Calculated properties

formula	symmetry	case	functional	remark	isotropic hyperfine coupling constant of ¹⁷⁷Hf [MHz]	dipolar ¹⁷⁷Hf hyperfine coupling constant T (A∥ = a_iso + 2T) [MHz]
baddeleyite-type HfO2	-	Sc substituting for Hf complexed with C substituting for O, charge 0, spin 1/2, on the O site with 3 Hf at a mean 2.08 Å, about C1 symmetry, nucleus: Hf with 6 O at 2.01 to 2.29 Å and 1 C at 2.49 Å, 2.49 Å from the atom with the most spin	PBEsol on HSE06 geometries	the isotropic part lacks core polarization	80.8	6.90
hafnon (HfSiO4)	-	Fe substituting for Hf, charge 0, spin 3, about C1 symmetry, nucleus: Hf with 8 O at 2.07 to 2.29 Å, 3.83 Å from the atom with the most spin	DD-PBE0 on HSE06 geometries	hardly checked against measurements for such a metal; the ground state is unsure; the isotropic part lacks core polarization	-2.94	-0.14
ZrHfO4	Pc	W substituting for Hf complexed with La substituting for Hf, polar orthorhombic phase, Hf and Zr in alternate (001) planes, charge -1, spin 1, about C1 symmetry, nucleus: Hf with 7 O at 2.04 to 2.24 Å, 3.48 Å from the atom with the most spin	r2SCAN on HSE06 geometries	hardly checked against measurements for such a metal; the isotropic part lacks core polarization	7.25	0.34